Computed values

Task: estimate the PBEsol result for Mn1 Ta2 V3 in R-3m, no. 166.
Answer: modulus of elasticity in shear 98 GPa and modulus of elasticity 257 GPa

Q: What does r2SCAN give for Lu1 N2 Sc1 in R-3m, no. 166?
A: The modulus of elasticity in shear is 158 GPa and the modulus of elasticity is 375 GPa.

Task: estimate the r2SCAN result for NbGeSb in P4/nmm.
Answer: modulus of elasticity in shear 92 GPa and modulus of elasticity 224 GPa

Task: estimate the r2SCAN result for HfAu in P4/nmm.
Answer: modulus of elasticity in shear 67 GPa and modulus of elasticity 175 GPa

Q: What does r2SCAN give for C1 Ce3 Ga1 in Pm-3m, no. 221?
A: The modulus of elasticity in shear is 44 GPa and the modulus of elasticity is 107 GPa.

Task: estimate the r2SCAN+rVV10 result for Sb2 Sn1 Te4 in R-3m, no. 166.
Answer: modulus of elasticity in shear 18 GPa and modulus of elasticity 45 GPa

Q: What does r2SCAN give for Hf1 Ir1 Nd1 in P4/nmm, no. 129?
A: The modulus of elasticity in shear is 25 GPa and the modulus of elasticity is 69 GPa.

Task: estimate the PBEsol result for Ti2PtN in Cmcm.
Answer: modulus of elasticity in shear 97 GPa and modulus of elasticity 256 GPa